crystal	case	method	remark	result
CO2 adsorbed on Ru(0001) precovered with 1 ML H in fcc hollows	coverage 0.99 per nm², intact	rev-vdW-DF2	not checked against measurements	energy of adsorption, negative when adsorption is favorable -0.15 eV
CoCp(CO)2 adsorbed on amorphous Al2O3 with 7.2 F per nm²	coverage 0.90 per nm², intact	ωB97M-V//r2SCAN+rVV10	not checked against measurements; one small patch, and a learned potential made the glass; the surface is metastable, as it has a lower form; a bond of the surface opens	energy of adsorption, negative when adsorption is favorable -1.19 eV
SiH3CH3(ads) on NiSi(111) with Ni/Si termination	-	RPBE//rev-vdW-DF2	the same calculation in rev-vdW-DF2 missed its lab check	Ead (negative = bound) 0.15 eV; formation energy referenced to gas-phase CH4, SiH4 and H2 0.47 eV
Al(CH3)3 on Rh(211)	-	rev-vdW-DF2	this method missed its lab check; some starts fell apart, so it may be short-lived	Ead (negative = bound) -2.34 eV; formation energy relative to Al(s), CH4(g) and H2(g) -0.33 eV